DFT results

Task: estimate the r²SCAN+U result for Co13K11O24 (P1, #1).
Answer: largest atomic moment 2.75 μB, magnetisation 0.03 T and lead of parallel spins over the best other order -216 meV per magnetic atom

Q: What does r2SCAN meta-GGA give for LaF (C2, #5) (remark: the magnetic order is undecided)?
A: The largest atomic moment is 0.22 μB, the magnetisation is 0.01 T, the size of the spin polarisation at Fermi level is 2 % and the lead of parallel spins over the best other order is 3 meV per magnetic atom.

Task: estimate the r²SCAN+rVV10 result for CuBiO2F (Cc, #9).
Answer: largest atomic moment 0.62 μB, magnetisation 0.00 T and lead of parallel spins over the best other order -48.2 meV per magnetic atom

Q: What does r2SCAN meta-GGA give for FeMgCaTe3 (P4mm, #99)?
A: The largest atomic moment is 3.33 μB, the magnetisation is 0.00 T and the lead of parallel spins over the best other order is -68 meV per magnetic atom.

Task: estimate the r2SCAN meta-GGA result for NiKO2 (P-1, #2).
Answer: largest atomic moment 0.73 μB, magnetisation 0.00 T and lead of parallel spins over the best other order -16 meV per magnetic atom

Task: estimate the r2SCAN meta-GGA result for FeCr3N8 (P-6m2) (remark: the magnetic order is undecided).
Answer: largest atomic moment 2.48 μB, magnetisation 0.00 T and lead of parallel spins over the best other order -1 meV per magnetic atom

Task: estimate the r²SCAN+U+rVV10 result for PdFeSbO5 (Cc, #9).
Answer: largest atomic moment 3.89 μB, magnetisation 0.00 T and lead of parallel spins over the best other order -71 meV per magnetic atom

Q: What does r2SCAN meta-GGA give for Ir2CuO5 (P6_3/mmc, #194) (remark: the magnetic order is undecided)?
A: The largest atomic moment is 0.52 μB, the magnetisation is 0.31 T, the size of the spin polarisation at Fermi level is 41 % and the lead of parallel spins over the best other order is 0.0 meV per magnetic atom.

Q: What does r²SCAN+U give for BeCu2O3 (P-4m2, #115)?
A: The largest atomic moment is 0.58 μB, the magnetisation is 0.00 T and the lead of parallel spins over the best other order is -38 meV per magnetic atom.

Task: estimate the r²SCAN+rVV10 result for NiP2Se7 (P-1).
Answer: largest atomic moment 1.32 μB, magnetisation 0.00 T and lead of parallel spins over the best other order -59 meV per magnetic atom

Task: estimate the r2SCAN meta-GGA result for AgRuCoScSr (P2_1/m, #11) (remark: the magnetic order is undecided).
Answer: largest atomic moment 1.76 μB, magnetisation 0.16 T, size of the spin polarisation at Fermi level 22 % and lead of parallel spins over the best other order 0.0 meV per magnetic atom

Q: What does r2SCAN meta-GGA give for WCo3N5 (P3m1, #156)?
A: The largest atomic moment is 2.23 μB, the magnetisation is 0.00 T, the size of the spin polarisation at Fermi level is 0.00 % and the lead of parallel spins over the best other order is -26 meV per magnetic atom.